Computed values

1. Zn₂KBO₃Br₂ [R32, #155], substitutional As on the O site (AsO), substitution level 1/12: r²SCAN ΔE<sub>sub</sub> 5.85 eV